## rhombohedral CuI in No. 166
r2SCAN+D4 results
formation energy: -0.17 eV/atom
experimental value: CuI (F-43m): formation enthalpy = -67.8 kJ/mol, or -0.351 eV/atom (298.15 K)